Simulation summary

Al2O3 (space group Pna21), +1.2% biaxial strain in the (010) plane by DFT-r2SCAN → mh* (harmonic average over directions) 2.757 m₀, strain energy per atom 3.063 meV atom⁻¹, average of the two in-plane principal stresses (tension taken as positive) 4.818 GPa
Hf1 Te4 W1 (space group P-6m2) by LDA+SOC → density of states within about 0.2 eV of the Fermi energy 0.346 states/eV per atom